DD-PBE0 on HSE06 geometries run on 4H-silicon carbide, complex formed by a titanium atom occupying a silicon lattice site and a silicon-site vacancy, 4H polytype, charge -2, spin 1, on the hexagonal site of Si and the quasi-cubic site of Si, about Cs symmetry, nucleus: Si with 4 C at 1.84 to 1.91 Å, 3.65 Å from the atom with the most spin (remark: the isotropic part lacks core polarization) finished: ²⁹Si a_iso = 11.1 MHz, anisotropic ²⁹Si hyperfine constant b (A∥ = a + 2b) = 0.08 MHz
DD-PBE0 on HSE06 geometries run on diamond cubic silicon in Fd-3m, no. 227, substitutional palladium impurity, charge +1, spin 1/2, about C3v symmetry, nucleus: Si with 4 Si at 2.34 to 2.35 Å, 2.34 Å from the atom with the most spin, mean of 3 alike (remark: the isotropic part lacks core polarization) finished: ²⁹Si a_iso = 3.08 MHz, anisotropic ²⁹Si hyperfine constant b (A∥ = a + 2b) = -1.64 MHz
r²SCAN on HSE06 geometries run on beta-Si3N4 in P63/m, interstitial C, charge +3, spin 1/2, about Cs symmetry, nucleus: Si with 4 N at 1.70 to 1.87 Å, 2.35 Å from the atom with the most spin, mean of 2 alike (remark: the isotropic part lacks core polarization) finished: ²⁹Si a_iso = -29.9 MHz, anisotropic ²⁹Si hyperfine constant b (A∥ = a + 2b) = -0.94 MHz